r2SCAN predicts that rhombohedral K4Zn5W6O25 (R3) has an electron self-trapping energy of 0.85 eV, a depth of the self-trapped electron's level of 2.11 eV and a self-trapping energy of an electron on a metal or metalloid of 0.85 eV.
r2SCAN gives monoclinic AlNbO4 (C2/m) an electron self-trapping energy of 0.38 eV, a depth of the self-trapped electron's level of 1.21 eV and a depth of the level of an electron self-trapped on Nb of 1.21 eV.
r2SCAN gives orthorhombic V2O5 (Fdd2) an electron self-trapping energy of 0.31 eV, a depth of the self-trapped electron's level of 0.76 eV and a depth of the level of an electron self-trapped on V of 0.76 eV.
r2SCAN predicts that monoclinic Sc4Al2O9 (P21/c) has an electron self-trapping energy of 0.77 eV, a depth of the self-trapped electron's level of 1.79 eV and a depth of the level of an electron self-trapped on Sc of 1.79 eV.
r2SCAN predicts that ilmenite-type NaNbO3 (R-3) has an electron self-trapping energy of 0.74 eV, a depth of the self-trapped electron's level of 1.98 eV and a depth of the level of an electron self-trapped on Nb of 1.98 eV.
r2SCAN predicts that orthorhombic Nb2WO8 (Pmn21) has an electron self-trapping energy of 0.18 eV and a depth of the self-trapped electron's level of 0.72 eV.
r2SCAN gives cubic Na2WO4 (Fd-3m) an electron self-trapping energy of 1.07 eV, a depth of the self-trapped electron's level of 2.39 eV and a depth of the level of an electron self-trapped on W of 2.39 eV.
r2SCAN gives monoclinic MgZnWO5 (C2/m) an electron self-trapping energy of 0.97 eV, a depth of the self-trapped electron's level of 2.14 eV and a self-trapping energy of an electron on a metal or metalloid of 0.97 eV.